DFT results

According to optB88-vdW//rev-vdW-DF2, Co(tmeda)Cl2 adsorbed on Si-terminated CoSi2(111) precovered with 8.1 Cl per nm² (1.49 nm² cell, tmeda: tetramethylethylenediamine) (remark: the same calculation in rev-vdW-DF2 missed its lab check on clean surfaces; the surface itself rearranges) has an adsorption energy E_ads (negative = bound) of -1.14 eV.